Computed values

At the r2SCAN level, BaLaRuO4 [I4mm] (remark: without LO-TO splitting) shows an ω_max(Γ) of 611 1/cm.

At the MACE-MPA-0 (machine-learned potential) level, HfAuPtZn [F-43m] (remark: without LO-TO splitting) shows an ω_max(Γ) of 126 1/cm.

At the PET-OMAD-S (machine-learned potential) level, Mg2Pb2SSe3 [P3m1] (on the lattice of Mg2Hg2SSe3) (remark: without LO-TO splitting) shows an ω_max(Γ) of 395 1/cm.

According to EAM (force field), MoSi2-type Ti2Pd (remark: without LO-TO splitting) has an ω_max(Γ) of 252 1/cm.

At the PET-OMat-S (machine-learned potential) level, Pb7SnS8 [P4/mmm] (remark: without LO-TO splitting) shows an ω_max(Γ) of 210 1/cm.

At the r2SCAN level, Sr4MgCdP2As2 [Pm] (remark: without LO-TO splitting) shows an ω_max(Γ) of 323 1/cm.

According to PBEsol, LiBa4CuC2O10 [I-42m] (+0.75% [100] uniaxial strain) (remark: without LO-TO splitting) has an ω_max(Γ) of 1441 1/cm.

At the HSE06 level, LiMoOsGa [F-43m] (remark: without LO-TO splitting) shows an ω_max(Γ) of 457 1/cm.

According to HSE06, Mo3Rh2Co [P-6m2] (remark: doubtful: the run may have ended in a false, metastable or unconverged electronic or spin state; without LO-TO splitting) has an ω_max(Γ) of 349 1/cm.

According to PET-OMat-S (machine-learned potential), Ca2N2F [C2/c] (biaxially strained by -2% in the (001) plane) (remark: without LO-TO splitting) has an ω_max(Γ) of 1228 1/cm.

According to PBEsol, Ba2CoAgC [P4/mmm] (remark: without LO-TO splitting) has an ω_max(Γ) of 685 1/cm.

According to r2SCAN, SnFe3Ge2 [P6/mmm] (-0.5% [11-20] uniaxial strain) (remark: without LO-TO splitting) has an ω_max(Γ) of 304 1/cm.

At the Stillinger-Weber (force field) level, Cd2HgZn3S6 [P3m1] (remark: without LO-TO splitting) shows an ω_max(Γ) of 450 1/cm.

At the MACE-MPA-0 (machine-learned potential) level, ZrPtNi4 [F-43m] (under 7.5 GPa) (remark: without LO-TO splitting) shows an ω_max(Γ) of 347 1/cm.

At the PET-OMat-S (machine-learned potential) level, Mg2SnSiP4 [I-4] (remark: without LO-TO splitting) shows an ω_max(Γ) of 447 1/cm.

At the PBEsol level, Cu2Ga2Se3Te [C2] (remark: without LO-TO splitting) shows an ω_max(Γ) of 238 1/cm.